When tetragonal Gd4SiS3 [I4/mmm, tetragonal] is calculated with HSE06, the calculated Eg is 0.00 eV. When LiLuF4 [I41/a] is calculated with HSE06, the calculated Eg is 9.96 eV. When it is measured, the band gap is 11.0 eV (scheelite). We ran HSE06 on Sr2Al2SiO7 [Cmm2] and found that its calculated Eg is 5.86 eV. Measurements on Sr2Al2SiO7 (tetragonal, P-421m) find an optical gap of 5.72 eV (powder, host absorption edge, undoped, diffuse reflectance). We ran HSE06 on triclinic In6Nb2Cs13As10 [P-1, triclinic] and found that its calculated Eg is 0.43 eV.